{"formula": "yttrium cobalt silicide YCoSi", "sg": "P4/nmm", "case": "(100) facet, 9.8 Å thin film", "xc": "hybrid DFT (HSE06)", "density of states N(E) averaged over approximately E_F ± 0.2 eV [states/eV per atom]": 0.269}